C₂H₂N₂O (space group No. 62) / PBEsol+D4 / cell volume per atom: 11.0 Å³/atom
Ni₆NbGe₆ (space group No. 191) / r²SCAN / computed bandgap energy: 0.00 eV
Ag₂RaSiS₄ (space group No. 23) / GGA-PBEsol / E_form: -0.90 eV atom⁻¹
Cd5SSeTe3 (space group R3m), +1.5% biaxial strain in the (0001) plane / Stillinger-Weber (force field) / cell volume per atom: 31.3 Å³/atom
Ir₃Fe (space group No. 221), +1.5% axial strain in the [110] direction / r²SCAN / net magnetic moment μ: 0.00 μB/atom
MgZnO2 (space group C2/m), at 4 GPa / GGA-PBEsol / cell volume per atom: 9.3 Å³/atom
XeF₄ (space group No. 87), +1.5% shear, axes [001] and [110] / HSE06+D3 / computed minimum direct band gap: 5.393 eV / ΔE vs. the undeformed cell: 0.274 meV/atom / shear stress σs: 0.032 GPa
AlNi₆Te₂ (space group No. 107), -1.5% axial strain in the [001] direction / PET-OMat-S (machine-learned potential) / cell volume per atom: 14.5 Å³/atom
Hg₂MgSSe₂ (space group No. 156) / vdW-DF-cx / cell volume per atom: 22.0 Å³/atom
PbS (space group No. 221), at 1.5 gigapascals / DFT-LDA / average vF: 5.974 10⁵ m/s
Al₄Co₅Fe (space group No. 123) / PBEsol+DMFT / largest screened d-shell local moment in the paramagnetic phase: 2.512 μB / largest equal-time local magnetic moment of any d shell: 2.740 μB
Ni₂Cu₂LiLa (space group No. 164), (101̄0) plane strained biaxially by -1% / PET-MAD-S 1.6 (machine-learned potential) / cell volume per atom: 15.6 Å³/atom
Mg4Zn2S3Te3 (space group P3m1), at 3 GPa / GGA-PBEsol / cell volume per atom: 24.7 Å³/atom
NbSiSe (space group P4/nmm), -1.6% biaxial strain in the (001) plane / SOGGA / DOS within ~0.2 eV of EF: 0.442 states/eV per atom
tetragonal Ni₂La₃O₇ / r²SCAN / lattice constant a: 3.840 Å / c-axis length: 20.27 Å / mass density: 7.180 g/cc / mean nearest-neighbour (NN) spacing: 2.106 Å
SnNiRhSc (space group No. 216) / GGA-PBEsol / cell volume per atom: 15.6 Å³/atom
Ti₄N₃ (space group No. 139) / N12 / cell volume per atom: 10.4 Å³/atom
BiNaKFr (space group No. 164), constrained to the FrKNaSb lattice / PET-MAD-S 1.6 (machine-learned potential) / modulus of rigidity (Hill average): 9.03 GPa / VRH-averaged elastic modulus E: 21.59 GPa / elastic constant C11: 28.44 GPa / elastic constant C12: 8.08 GPa / elastic constant C13: 3.98 GPa / elastic constant C33: 20.14 GPa
SnHgCu₂Te₄ (space group No. 121), +2.4% axial strain in the [001] direction / SOGGA / ΔE vs. the undeformed cell: 1.732 meV/atom / uniaxial stress (tension positive): 0.846 GPa
Ir2PtNi (space group Pmm2) / MS-PBEl (remark: doubtful: it includes the strain energy of another functional's geometry) / E_form: 0.00 eV atom⁻¹
BiMnFr (space group No. 129) / DFT-LDA / computed bandgap energy: 0.21 eV
Ga₃InP₂Sb₂ (space group No. 35), +1.5% axial strain in the [100] direction / r²SCAN / lattice constant a: 8.433 Å / cell parameter along the b axis: 8.358 Å / c-axis length: 5.882 Å / mass density: 5.042 g/cc / mean nearest-neighbour (NN) spacing: 2.501 Å / minimum distance from Sb to its nearest neighbors: 2.614 Å
POI₃ (space group No. 31), +1.5% axial strain in the [001] direction / r2SCAN+rVV10 (remark: doubtful: the differences between the cells may be largely numerical noise or rounding) / computed minimum direct band gap: 2.535 eV
TlAlPo2 (space group I4/mcm), +3% biaxial strain in the (001) plane / HSE / lattice constant a: 9.054 Å / c-axis length: 6.892 Å / mass density: 7.634 g/cc / mean nearest-neighbour (NN) spacing: 2.920 Å / minimum distance from Tl to its nearest neighbors: 3.446 Å / distance from Tl to its farthest first-shell neighbor: 3.788 Å
Pd₆NbTa (space group No. 187), (112̄0) plane strained biaxially by +2% / HSE / DOS within ~0.2 eV of EF: 0.383 states/eV per atom
In₂Co₂Ir₂ZrHf (space group No. 115) / MACE-MPA-0 (machine-learned potential) / E_form: -0.46 eV atom⁻¹
Hf₃Si₃N₈ (space group No. 5), (001) plane strained biaxially by +0.5% / GGA-PBEsol / ΔE vs. the undeformed cell: 0.561 meV/atom / average in-plane stress (σxx + σyy)/2 (tensile > 0): 1.703 GPa
CClN (space group No. 59), at 1.5 gigapascals / HSE06+BSE / EB of the lowest-lying direct exciton: 3.225 eV / EX (lowest bright state): 4.998 eV / refractive index at λ = 589 nm from the Bethe–Salpeter equation: 1.772
Cu₃As (space group No. 221) / GW (G0W0 from r2SCAN) / computed bandgap energy: 1.10 eV
Cu₆Ni₅Mn (space group No. 71), at 9 gigapascals / r²SCAN / DOS within ~0.4 eV of EF: 0.811 states/eV per atom / spin polarisation near the Fermi level: -40.46 % / largest on-site spin moment: 3.760 μB
InGa₄As₂Sb₃ (space group No. 44) / GGA-PBEsol / cell volume per atom: 27.3 Å³/atom
PtPdTa₆ (space group No. 200), -1.6% axial strain in the [111] direction / EAM (force field) / cell volume per atom: 18.2 Å³/atom